crystal; space group; case; theory; remark; result
tetragonal Zr4NiCu; No. 123; -; M06-SX; -; theoretical energy gap 0.00 eV
L21 NbFe2Al; -; -2% isotropic strain within the (110) plane; LDA; -; "E(ε) − E(0) 15.67 meV per atom; average in-plane stress (tensile positive) -10.39 GPa"
orthorhombic Hf2ZrN; No. 65; -; r2SCAN+rVV10; -; volume 17.5 Å3/atom
orthorhombic ordered BeHgS0.5Te1.5; No. 25; -3% isotropic strain within the (001) plane; HSE06; without LO-TO splitting; top zone-centre optical mode 520 cm⁻¹
orthorhombic Ti3Ta2NbCu3Ru3; No. 35; -; r2SCAN+rVV10; -; D(E) averaged from about 0.4 eV below to about 0.4 eV above EF 0.625 states/eV per atom
orthorhombic ZrNbWPd; No. 71; +1% axial strain in the [010] direction; r2SCAN+D3(BJ)-ATM; -; "D(E) averaged from about 0.2 eV below to about 0.2 eV above EF 0.771 states/eV per atom; E(ε) − E(0) 0.798 meV per atom; uniaxial normal stress (compression negative) 1.528 GPa"
hexagonal SrAg2Sn3; No. 191; -; PBEsol; -; bulk modulus B0 56 GPa
trigonal ordered Cd0.5Zn0.5S0.25Se0.75; No. 156; -; PBEsol; -; "directionally averaged hole effective mass (harmonic mean) 0.266 m_e; isotropic shear modulus μ (Hill approximation) 20.13 GPa; Young's modulus (Voigt–Reuss–Hill average) 54.29 GPa; elastic modulus C11 85.98 GPa; elastic modulus C12 46.56 GPa"